* BaSrAg₂Zn₂ in P3̄m1, V(Zn)× defect, supercell size: 24 atoms: r²SCAN mean outward NN displacement Δr around the defect 0.094 Å, maximum atomic displacement in the host lattice 0.097 Å
* InGaAl₄As₆ in Pm, In(Al)× defect (site 2 of 4), supercell size: 24 atoms: r²SCAN mean outward NN displacement Δr around the defect 0.122 Å, maximum atomic displacement in the host lattice 0.146 Å
* WCrFeAl in F4̄3m, Cr(Al)× defect, supercell size: 32 atoms: PBEsol mean outward NN displacement Δr around the defect -0.047 Å, maximum atomic displacement in the host lattice 0.122 Å
* Na2LiIrCl6 in R3, neutral Li vacancy, 40-atom cell: r²SCAN mean outward NN displacement Δr around the defect 0.124 Å, maximum atomic displacement in the host lattice 0.366 Å
* Cd₂Zn₄S₅Se in Cm, V(Zn)× defect (site 4 of 4), supercell size: 36 atoms: r²SCAN mean outward NN displacement Δr around the defect -0.042 Å, maximum atomic displacement in the host lattice 0.297 Å
* MgVO₂ in C2/m, Vac(V)× defect, supercell size: 32 atoms: r²SCAN mean outward NN displacement Δr around the defect 0.090 Å, maximum atomic displacement in the host lattice 0.122 Å
* TiTa₂NbCo₈ in Pmm2, V(Co)× defect (site 3 of 4), supercell size: 24 atoms: r²SCAN (remark: doubtful) mean outward NN displacement Δr around the defect -0.087 Å, maximum atomic displacement in the host lattice 0.119 Å
* BeNi₂Si in P4/mmm, Ni(Si)× defect, supercell size: 32 atoms: r²SCAN mean outward NN displacement Δr around the defect 0.011 Å, maximum atomic displacement in the host lattice 0.087 Å
* Zr₂Al₂Si₂C₅ in R3̄m, Al(Zr)× defect, supercell size: 33 atoms: r²SCAN mean outward NN displacement Δr around the defect -0.036 Å, maximum atomic displacement in the host lattice 0.068 Å
* Nb₃Rh in P4/mmm, Nb(Rh)× defect, supercell size: 32 atoms: r²SCAN mean outward NN displacement Δr around the defect 0.017 Å, maximum atomic displacement in the host lattice 0.029 Å
* MgC₅P₂H₁₆O₉Cl₂ in P1̄, V(C)× defect (site 4 of 5), supercell size: 70 atoms: r²SCAN+D3(BJ) (remark: doubtful: the result may have an error that comes from the set-up or the analysis) mean outward NN displacement Δr around the defect -0.744 Å
* Sr2CaLaIr in P4/mmm, neutral Sr vacancy, 30-atom cell: r²SCAN mean outward NN displacement Δr around the defect -1.104 Å, maximum atomic displacement in the host lattice 1.616 Å